Nb3Ir (Pm-3n), neutral Ir vacancy, 32-atom cell, Nb-rich
functional: DFT (r2SCAN)
defect formation enthalpy ΔHf: 3.62 eV